First-principles data

DFT (PBE) run on paraelectric lithium niobate finished: calculated Eg = 2.32 eV; vs experiment: LiNbO3 (trigonal, R3c): band gap 4.0 eV
DFT (PBEsol) run on Sn2GeGa (Cm, monoclinic), lattice fixed to that of Sn2GeSi finished: mean density of states in a window of roughly ±0.2 eV centred on EF = 0.429 states/eV per atom, average band velocity magnitude at EF = 9.757 10⁵ m/s
DFT (PBE) run on CdMn2SnO6 (R3) finished: E_form = -1.42 eV/atom
PET-OMat-S (machine-learned potential) run on Ti4GeSi3 (R3, rhombohedral) finished: C11 = 88.80 GPa, C12 = 186.9 GPa, C13 = 93.76 GPa, C33 = 212.2 GPa, C44 = 4.69 GPa
DFT (PBEsol) run on SmAuSn (P63mc, hexagonal) finished: E_form = -0.79 eV/atom
LAK run on CSi5N8 (I-4, tetragonal) finished: calculated lowest direct band-gap energy E_dir = 3.410 eV
DFT-LDA run on MnFe2Ga (I4/mmm, tetragonal) (remark: doubtful: it includes the strain energy of another functional's geometry) finished: E_form = -0.10 eV/atom
HSE03 run on ScCl3 (scandium chloride), ultrathin sheet, lattice fixed to that of FeCl3 finished: ionization potential = 8.79 eV
PBE+D3(BJ) run on V3S4Se2 (P-3m1, trigonal) (remark: doubtful) finished: mean density of states in a window of roughly ±0.2 eV centred on EF = 0.663 states/eV per atom
PBE+U run on CrFeNi4O8 (C2/m, monoclinic) finished: a-axis lattice constant = 10.28 Å, lattice parameter b = 5.875 Å, c = 5.967 Å, ∠(a, c) of the conventional cell = 124.9 °
WC run on Mg2TiMnO6 (P4/mmm) (remark: not the ground state) finished: maximum site-projected spin moment = 2.574 Bohr magnetons
r2SCAN meta-GGA run on ScCrH2 (Pmmm, orthorhombic) finished: net spin moment = 0.59 μ_B/atom
PW91 run on FeCo (Pm-3m, cubic), lattice fixed to that of FePd finished: average band velocity magnitude at EF = 4.428 10⁵ m/s, maximum site-projected spin moment = 2.985 Bohr magnetons; vs experiment: unstrained FeCo (Pm-3m): ordered moment 2.9 μB (for Fe)
r2SCAN+rVV10 run on Ta2NbC3 (C2/m, monoclinic), C2/m atomic arrangement (remark: doubtful: it includes the strain energy of another functional's geometry) finished: E_form = -0.69 eV/atom
PET-MAD-S 1.6 (machine-learned potential) run on Nb4AsP3 (Cc, monoclinic), ordering with Cc symmetry, 38% of pairs unlike finished: average volume per atom = 16.4 Å³ per atom
DFT-LDA run on Sc3InN4 (P21/m) (remark: doubtful: it includes the strain energy of another functional's geometry) finished: ΔE vs. P2/m order = -7.021 meV per atom
DFT (PBEsol) run on La2AlGaO6 (P4/mmm, tetragonal) finished: average volume per atom = 11.2 Å³ per atom
r2SCAN meta-GGA run on Ir3Co7 (P3m1, trigonal), at 2.5 GPa finished: average volume per atom = 12.0 Å³ per atom
SevenNet-0 (machine-learned potential) run on YAgOSe (R3m, rhombohedral) finished: Hill shear modulus = 20.01 GPa, VRH Young's modulus = 54.79 GPa, C11 = 115.7 GPa, C12 = 64.62 GPa, C13 = 53.34 GPa, C33 = 75.40 GPa
DFT (PBEsol) run on HfSSe, sheet, +0.8% uniaxial strain along a shortest lattice vector finished: calculated Eg = 0.65 eV
MACE-MPA-0 (machine-learned potential) run on W3MnCo4P4 (Pm, monoclinic), +1.6% equibiaxial strain in (010) finished: strain-induced change in total energy = 5.789 meV per atom, average of the two in-plane principal stresses (tension taken as positive) = 4.748 GPa
HSE06 hybrid DFT run on Ba2ZnH6 (I4/mmm, tetragonal) finished: calculated Eg = 2.66 eV
DFT (PBE) run on Hf3TiW8 (R3m, rhombohedral), uniaxial strain ε = +0.8% along [0001] finished: average lateral strain = -0.233 %
SevenNet-l3i5 (machine-learned potential) run on SrCdAsF (P4/nmm, tetragonal) finished: lowest optical-branch frequency at the BZ center (negative for an imaginary mode) = 49.54 cm-1